{"compound": "Rb2Sb4S7", "space_group": "P-1", "method": "an independent-particle absorption spectrum (r2SCAN, shifted to HSE06's gap)", "calculated absorption onset offset E_onset − E_g [eV]": 0.08, "birefringence value (Δn) at λ = 589 nm": 0.499, "n at 589 nm": 2.86}